r2SCAN predicts that CaMnO3 (Cmcm) has an electron effective mass m* of 1.46 m_0.
HSE03 predicts that Al3Ru2 (I4/mmm) (under 7.5 GPa pressure) has a calculated band gap of 0.00 eV.
PET-MAD-S 1.6 (machine-learned potential) gives CuFPbSe (P4/nmm) an E_f of -1.18 eV per atom.
MACE-MPA-0 (machine-learned potential) gives CaCo2GaY (Imm2) a modulus of rigidity (Hill average) of 34.19 GPa, an isotropic Young's modulus in the Voigt–Reuss–Hill (VRH) scheme of 89.20 GPa, a Poisson's ratio (Voigt–Reuss–Hill average) of 0.304, a polycrystalline longitudinal sound velocity of 4.654 km/s, a polycrystalline transverse sound velocity of 2.468 km/s and a θD from the mean sound velocity of 309.2 K.
LDA predicts that ZrTeClI (R3m) has an atomic volume of 28.0 Å3/atom.
LDA gives C2Sn3 (I-4m2) (remark: doubtful: it includes the strain energy of another functional's geometry) an E_f of 0.96 eV per atom.
SevenNet-l3i5+D3(BJ) (machine-learned potential) predicts that CsGaSe2 (C2/c) has a modulus of rigidity (Hill average) of 6.05 GPa, an isotropic Young's modulus in the Voigt–Reuss–Hill (VRH) scheme of 15.81 GPa, a Poisson's ratio (Voigt–Reuss–Hill average) of 0.305, a polycrystalline longitudinal sound velocity of 2.221 km/s, a polycrystalline transverse sound velocity of 1.175 km/s and a θD from the mean sound velocity of 120.5 K.
PET-MAD-S 1.6 (machine-learned potential) predicts that Mo4PdPt5 (P4/mmm) has an E_f of -0.29 eV per atom.